Simulation summary

Q: What does HISS give for a ruthenium dopant on a silicon site in 4H-SiC (Si(h) site, total magnetization 1 μ_B (q = +1) and 0 μ_B (q = 0)) (remark: such values missed their lab check)?
A: The vertical PL energy, conduction band electron captured by the defect at q = +1 is 2.52 eV, the E_opt (vertical), electron photoionization to the conduction band from charge 0 is 3.05 eV, the vertical optical emission energy, defect to valence band, charge 0 before capture is 0.64 eV and the vertical hole photoionization energy of the defect in charge state +1 is 1.16 eV.

Task: estimate the DD-r2SCAN result for a tungsten dopant on a hafnium site adjacent to a silicon dopant on a hafnium site in monoclinic HfO2 (P2_1/c, monoclinic) (μ_tot(q = +2) = 0 μB, μ_tot(q = +1) = 1 μB) (remark: such values missed their lab check).
Answer: vertical PL energy, conduction band electron captured by the defect at q = +2 2.11 eV and E_opt (vertical), electron photoionization to the conduction band from charge +1 4.02 eV

Q: What does DD-r2SCAN give for a chlorine substitutional in diamond (C) (μ_tot(q = +2) = 1 μB, μ_tot(q = +1) = 2 μB) (remark: the spin is unsure; such values missed their lab check)?
A: The vertical PL energy, conduction band electron captured by the defect at q = +2 is 3.61 eV, the E_opt (vertical), electron photoionization to the conduction band from charge +1 is 4.93 eV, the vertical optical emission energy, defect to valence band, charge +1 before capture is 0.66 eV and the vertical hole photoionization energy of the defect in charge state +2 is 1.98 eV.

Q: What does DD-r2SCAN give for a rhodium dopant on a magnesium site in periclase (MgO) (μ_tot(q = 0) = 1 μB, μ_tot(q = -1) = 2 μB) (remark: such values missed their lab check)?
A: The vertical PL energy, conduction band electron captured by the defect at q = 0 is 1.57 eV, the E_opt (vertical), electron photoionization to the conduction band from charge -1 is 4.94 eV, the vertical optical emission energy, defect to valence band, charge -1 before capture is 3.68 eV and the vertical hole photoionization energy of the defect in charge state 0 is 7.05 eV.

Task: estimate the HISS result for a selenium dopant on an oxygen site in monoclinic Ga2O3 (4-fold Ga-coordinated O site, mean distance 2.01 Å, total magnetic moment 1 μB for q = +5 and 0 μB for q = +4) (remark: it has rearranged away from the named sites; one charge is never the lowest (negative U); an unsure charge correction; such values missed their lab check).
Answer: vertical PL energy, conduction band electron captured by the defect at q = +5 2.75 eV

Q: What does HISS give for C on Si's site next to S on Si's site in diamond cubic Si (Fd-3m) (net spin 1 μB at charge +1 and 0 μB at charge 0) (remark: such values missed their lab check)?
A: The vertical PL energy, conduction band electron captured by the defect at q = +1 is 0.58 eV, the E_opt (vertical), electron photoionization to the conduction band from charge 0 is 0.90 eV, the vertical optical emission energy, defect to valence band, charge 0 before capture is 0.52 eV and the vertical hole photoionization energy of the defect in charge state +1 is 0.84 eV.

Task: estimate the DFT (r2SCAN) result for a vanadium dopant on an yttrium site in C-type Y2O3 (6-fold O-coordinated Y site, mean distance 2.28 Å, total magnetic moment 2 μB for q = 0 and 3 μB for q = -1) (remark: the host also self-traps holes; such energies were too low in their lab check).
Answer: vertical optical emission energy, defect to valence band, charge -1 before capture 2.27 eV and vertical hole photoionization energy of the defect in charge state 0 4.58 eV

Task: estimate the DFT (r2SCAN) result for a missing gallium atom adjacent to a zinc dopant on a gallium site in wurtzite GaN (P6_3mc, hexagonal) (total spin moment of 0 μB in the 0 charge state and 1 μB in the -1 charge state, with a metastable structure in the -1 charge state) (remark: the same atoms are lower as another defect; a lower electronic state was found; such energies were too low in their lab check).
Answer: vertical PL energy, conduction band electron captured by the defect at q = 0 0.07 eV, E_opt (vertical), electron photoionization to the conduction band from charge -1 1.73 eV, vertical optical emission energy, defect to valence band, charge -1 before capture 0.64 eV and vertical hole photoionization energy of the defect in charge state 0 2.30 eV

Q: What does DD-r2SCAN give for a missing oxygen atom adjacent to a lanthanum dopant on a zirconium site in ordered Hf0.5Zr0.5O2 (Pc, monoclinic) (O site, 1 Hf + 2 Zr neighbours at a mean 2.11 Å, net moment 0 μB at charge +1 and 1 μB at charge 0) (remark: the host also self-traps holes; such values missed their lab check)?
A: The vertical optical emission energy, defect to valence band, charge 0 before capture is 3.14 eV and the vertical hole photoionization energy of the defect in charge state +1 is 5.44 eV.

Task: estimate the hybrid DFT (HSE06) result for a carbon dopant on an oxygen site in monoclinic ZrO2 (4-fold Zr-coordinated O site, mean distance 2.21 Å, total magnetic moment 1 μB for q = -1 and 0 μB for q = -2) (remark: one charge is never the lowest (negative U); the host also self-traps holes; such energies were too low in their lab check).
Answer: vertical optical emission energy, defect to valence band, charge -2 before capture 1.86 eV and vertical hole photoionization energy of the defect in charge state -1 3.73 eV

Q: What does HISS give for interstitial nitrogen in zinc-blende GaAs (F-43m, cubic) (total spin moment of 0 μB in the +1 charge state and 1 μB in the 0 charge state, with a metastable structure in the +1 charge state) (remark: such values missed their lab check)?
A: The vertical PL energy, conduction band electron captured by the defect at q = +1 is 1.55 eV and the vertical hole photoionization energy of the defect in charge state +1 is 0.17 eV.

Q: What does hybrid DFT (HSE06) give for a nickel dopant on a gallium site in cubic GaSb (μ_tot(q = -1) = 2 μB, μ_tot(q = -2) = 1 μB) (remark: such energies were too low in their lab check)?
A: The vertical PL energy, conduction band electron captured by the defect at q = -1 is 0.05 eV, the E_opt (vertical), electron photoionization to the conduction band from charge -2 is 0.28 eV, the vertical optical emission energy, defect to valence band, charge -2 before capture is 0.49 eV and the vertical hole photoionization energy of the defect in charge state -1 is 0.71 eV.